crystal & space group & method & result \\
\hline
BiSe₂ & C2/m, No. 12 & HSE06 with spin-orbit coupling & E_inv (HSE06, negative for inverted bands) 0.87 eV; HSE06 band gap including spin–orbit coupling 0.65 eV; topological gap (HSE06) 0.00 eV \\
gamma-Ag2WO4 & Fd-3m & r2SCAN meta-GGA & incompressibility 84 GPa \\